DFT results

Formula & Symmetry & System & Method & Substitution energy [eV] \\
\hline
orthorhombic CsAuTe & Pmma & As$_{\mathrm{Te}}$, under -2.4% of biaxial strain in the (001) plane, 1 in 8 & PBEsol & 1.37 \\
rhombohedral InGaPSb & R3m & Pb$_{\mathrm{In}}$, 1 in 7 & PBE & 0.85 \\